| Formula | Symmetry | System | experimental value | Theory | Remark | Calculated bandgap [eV] |
|---|---|---|---|---|---|---|
| cubic double perovskite Sr2AlTaO6 | - | - | - | OFR2 | - | 3.69 |
| 1T-HfSe2 | P-3m1 | at 1 GPa | HfSe2 (P-3m1) at ambient pressure: band gap 1.1 eV | GW (G₀W₀@r2SCAN) | - | 1.19 |
| Au2GeSSe2 | Cmc21, no. 36 | - | - | r2SCAN-L | - | 1.08 |
| ordered MgS0.25Se0.75 | R3m, no. 160 | - | - | HSEsol | - | 3.52 |
| RuNi | R-3m, no. 166 | - | - | DFT-PBEsol | - | 0.00 |
| 15R-ZnS | - | - | ZnS (zincblende, F-43m): band gap 3.68 eV (300 K) | HSEsol | doubtful: a label or description may not fit the structure that was computed | 3.28 |
| Rb2Li2ThO4 | C2/m, no. 12 | +2.25% biaxial strain in the (010) plane, other dimensions held | - | DFT-PBEsol | - | 3.32 |
| Zr4Hf4SiGe3 | I4mm | on the lattice of Zr4Ti4SiGe3 | - | hybrid DFT (HSE06) | - | 0.00 |